According to HSE06 on r2SCAN+rVV10 geometries, wurtzite AlN co-doped with Ga (12.5% of cation sites) and Gd (12.5% of cation sites) (stress-free, one quasi-random Al36Ga6Gd6N48 cell, lowest unconstrained path found for polarization reversal in 48 formula units) (remark: 4f levels left out) has a theoretical energy band gap (at the transition state) of 3.9 eV.
According to HSE06 on r2SCAN+rVV10 geometries, wurtzite AlN co-doped with Ca (8.33% of cation sites) and Ti (8.33% of cation sites) ((0001) film at +2% biaxial strain, one quasi-random Al40Ca4Ti4N48 cell, lowest unconstrained path found for polarization reversal in 48 formula units) has a theoretical energy band gap (at the transition state) of 3.0 eV.
According to HSE06 on r2SCAN+rVV10 geometries, wurtzite AlN with Mg on 8.33% of the cation sites and Hf on 8.33% of the cation sites ((0001) film at -3% biaxial strain, one quasi-random Al40Mg4Hf4N48 cell, uniform polarization reversal through the layered hexagonal structure) has a theoretical energy band gap (at the transition state) of 3.2 eV.
According to HSE06 on r2SCAN+rVV10 geometries, Al<sub>0.75</sub>Sc<sub>0.25</sub>N, layered hexagonal, buckling suppressed by constraint, Zr dopant on 6.25% and compensating V<sub>cation</sub> on 2.08% of cation sites (clamped to the wurtzite phase's (0001) plane at -1% biaxial strain, one quasi-random Al32Sc12Zr3N48 cell) (remark: this method missed its lab check) has a theoretical energy band gap (counting any defect levels) of 2.7 eV.
At the HSE06 on r2SCAN+rVV10 geometries level, HfO<sub>2</sub> + 3.12 at.% Si + 3.12 at.% Ce (cation basis), orthorhombic Pbca, antipolar (stress-free, one quasi-random Hf30SiCeO64 cell) (remark: not checked against measurements) shows a theoretical energy band gap (counting any defect levels) of 4.0 eV.
According to HSE06 on r2SCAN+rVV10 geometries, a bilayer of α-In2Se3-type Al2Te3 (fourfold side down) on α-In2Se3-type Al2Te3 (fourfold side up) in AcBbA CbBaC stacking (sites lettered from the bottom, anions in capitals) (remark: not checked against measurements) has a theoretical energy band gap of 1.3 eV.
According to r2SCAN+rVV10, NaCl-type AlN with 12.5% Li and 12.5% Ta substitution on the cation sublattice (stress-free, one quasi-random Al36Li6Ta6N48 cell) (remark: the same calculation in HSE06 missed its lab check) has a theoretical energy band gap (counting any defect levels) of 1.2 eV.
At the HSE06 on r2SCAN+rVV10 geometries level, lutetium-doped Hf<sub>0.5</sub>Zr<sub>0.5</sub>O<sub>2</sub> in the polar Pca2_1 phase, Lu on 6.25% of cation sites with compensating V_O on 1.56% of O sites ((001) film at +2% biaxial strain, one quasi-random Hf15Zr15Lu2O63 cell, uniform polarization reversal with oxygen crossing the cation planes, through Pbcm) shows a theoretical energy band gap (at the transition state) of 4.6 eV.
At the optB86b-vdW level, a bilayer of GaSe-type In2SeTe (Se-In-In-Te from the bottom) in AbbA BaaB stacking (sites lettered from the bottom, anions in capitals) (remark: not checked against measurements) shows a theoretical energy band gap of 0.8 eV.
At the HSE06 on r2SCAN+rVV10 geometries level, gallium-doped ZrO<sub>2</sub> in the polar Pca2_1 phase, Ga on 6.25% of cation sites with compensating V_O on 1.56% of O sites ((001) film at 0% biaxial strain, one quasi-random Zr30Ga2O63 cell, uniform polarization reversal with oxygen crossing the cation planes, through Pbcm) shows a theoretical energy band gap (at the transition state) of 4.9 eV.
According to HSE06 on r2SCAN+rVV10 geometries, wurtzite AlN with silicon substituted on 6.25% of cation sites and a compensating cation-vacancy concentration of 2.08% of cation sites ((0001) film at +2% biaxial strain, one quasi-random Al44Si3N48 cell, lowest unconstrained path found for polarization reversal in 48 formula units) has a theoretical energy band gap (at the transition state) of 4.0 eV.
At the HSE06 on r2SCAN+rVV10 geometries level, antipolar orthorhombic (Pbca) ZrO2 with N on 3.12% of the anion sites and compensating vacancies on 1.56% of the O sites (clamped to the polar phase's (111) plane at 0% biaxial strain, in its own lowest orientation, Zr32O61N2 cell) (remark: not checked against measurements) shows a theoretical energy band gap (counting any defect levels) of 4.6 eV.
At the HSE06 on r2SCAN+rVV10 geometries level, antipolar orthorhombic (Pbca) HfO2 with Er on 6.25% of the cation sites and compensating vacancies on 1.56% of the O sites (clamped to the polar phase's (001) plane at 0% biaxial strain, in its own lowest orientation, one quasi-random Hf30Er2O63 cell) (remark: not checked against measurements; 4f levels left out) shows a theoretical energy band gap (counting any defect levels) of 5.5 eV.
At the PBEsol level, silicon- and titanium-codoped HfO<sub>2</sub>, space group Pbcn (No. 60), cation-site fractions 3.12% Si and 3.12% Ti (stress-free, one quasi-random Hf30SiTiO64 cell) (remark: not checked against measurements) shows a theoretical energy band gap (counting any defect levels) of 3.5 eV.
According to HSE06 on r2SCAN+rVV10 geometries, NaCl-type AlN with 8.33% Ga and 8.33% La substitution on the cation sublattice (stress-free, one quasi-random Al40Ga4La4N48 cell) (remark: this method missed its lab check) has a theoretical energy band gap (counting any defect levels) of 3.9 eV.